DFT results

Formula & Space group & Case & Theory & Result \\
\hline
SnIrTe & P21/c & neutral Sn vacancy & r2SCAN+rVV10 & vacancy-induced change in total magnetic moment 0.00 μB \\
Sr$_{2}$Pd$_{2}$Sb & Immm, orthorhombic & - & DFT (r2SCAN) & shear elastic modulus 27 GPa; modulus of elasticity in tension 72 GPa \\
(11$\bar{2}$0)-oriented Ag$_{3}$InSb$_{2}$S$_{6}$ surface & R3, rhombohedral & - & r2SCAN+rVV10 & surface formation energy 0.49 J/m² \\
PdSi$_{9}$ & P$\bar{3}$m1, trigonal & - & DFT (r2SCAN) & bulk modulus 102 GPa \\
MoSb2O8 & P2/c & - & DFT (r2SCAN) & formation energy from the elements -1.60 eV per atom \\
(010)-oriented In$_{4}$Al$_{2}$S$_{9}$ surface & Cmc2$_{1}$, orthorhombic & - & the study of adsorption in HSE06+D4 (starting from r2SCAN+rVV10's structures) & HSE06+D4 adsorption energy of oxygen 1.68 eV; E$_{ads}$ of OH (HSE06+D4) 1.81 eV; ΔΔE_ads(O − OH) with the D4-corrected HSE06 hybrid functional -0.14 eV \\
MgBe$_{4}$TeSe$_{4}$ & Cc, monoclinic & - & r2SCAN+rVV10 & ρ$_{calc}$ 4.24 g/cc; formation energy with respect to competing phases 45 meV atom⁻¹; E$_{coh}$ 3.98 eV per atom \\
Ba3NiTa2O9 & P-3m1 & (10-11) surface & r2SCAN+U & surface formation energy 1.26 J/m² \\